P63/mmc Mo2GaC(0001) on P-4m2 Si3Ge(112) [diamond structure (110)] | r²SCAN+rVV10 | d_min (film–substrate): 2.46 angstrom | interfacial dipole shift: -0.04 eV
Al3Sc(111)/LaScO3(001) (orthorhombic perovskite structure) stack | r²SCAN+rVV10 with HSE06 band edges | n-SBH: 1.79 eV
I41/amd YSi2(101) on I41/a CaWO4(101) | r²SCAN+rVV10 with HSE06 band edges (remark: this method failed a lab check: a barrier's change between two metals on one substrate) | n-SBH: 0.86 eV | p-SBH: 4.72 eV
Pnnm CuSe2(101) on P4/nmm PrSF(001) | r²SCAN+rVV10 with HSE06 band edges (remark: this method failed a lab check: a barrier's change between two metals on one substrate; 4f levels left out) | n-SBH: 0.65 eV | p-SBH: 1.42 eV
cubic KCl(100) on cubic TiCoSb(110) | r²SCAN+rVV10 | ideal work of separation: 0.41 J/m^2 | d_min (film–substrate): 2.31 angstrom | interfacial dipole shift: -2.44 eV
rhombohedral B6As(01-12)/cubic PbTiO3(110) heterojunction | r²SCAN+rVV10 with HSE06 band edges | valence band offset (B6As relative to PbTiO3): 1.25 eV | conduction band offset (B6As relative to PbTiO3): 1.93 eV
CaSn on amorphous HfO2 | r2SCAN (remark: a learned potential made the glass; this method failed a lab check: effective work function on HfO₂) | EWF: 3.296 eV
cubic NaF(100) on monoclinic HfZrO4(001) [ferroelectric hafnia (100)] | r²SCAN+rVV10 | ideal work of separation: 0.83 J/m^2 | d_min (film–substrate): 2.17 angstrom | interfacial dipole shift: -2.63 eV
amorphous Ga0.9Ti0.1O1.13N0.28 on Ge | r2SCAN (remark: a learned potential made the glass; this method failed its lab check) | insulator density: 4.948 g/cc | relative permittivity of the insulating film at optical frequencies: 4.007
tetragonal BaTiO3(100) on cubic Ge(100) | r²SCAN+rVV10 | closest approach of atoms across the junction: 1.97 angstrom | potential step due to the interface dipole: -0.35 eV
Cu on top of N-terminated diamond(110) | r²SCAN with HSE06 band edges (remark: this method failed its lab check) | n-SBH: 2.54 eV | p-SBH: 2.75 eV
Ni2In on top of α-Ga2O3(0001) | r²SCAN with HSE06 band edges (remark: this method failed its lab check) | n-SBH: 1.30 eV | p-SBH: 3.32 eV
cubic YMg(110) on trigonal SiO2(10-10) | r²SCAN+rVV10 | d_min (film–substrate): 2.03 angstrom
W(110)/Al2O3(0001) (corundum structure) stack | r²SCAN+rVV10 with HSE06 band edges | n-SBH: 4.87 eV [measured: W on Al2O3: Schottky barrier for electrons 3.9 eV (film, STM hot-electron injection)]
amorphous Pr0.8Be0.2O0.85N0.37 on GaN | r²SCAN with hybrid band edges (remark: a learned potential made the glass; 4f levels left out) | valence band offset (GaN relative to Pr0.8Be0.2O0.85N0.37): -0.606 eV
tetragonal CdZnTe2(100) [zincblende (110)] on fluorite CaF2(110) | r²SCAN+rVV10 | ideal work of separation: 0.27 J/m^2 | d_min (film–substrate): 2.24 angstrom | interfacial dipole shift: 1.14 eV